Computed values

formula  space group  system  functional  remark  maximum zone-center phonon frequency (no LO-TO splitting) [1/cm]
hexagonal TiN  P-62m  -  GFN1-xTB (tight binding)  without LO-TO splitting  538
monoclinic NbTlOBr4  C2  under 2 GPa pressure  r2SCAN+rVV10  without LO-TO splitting  665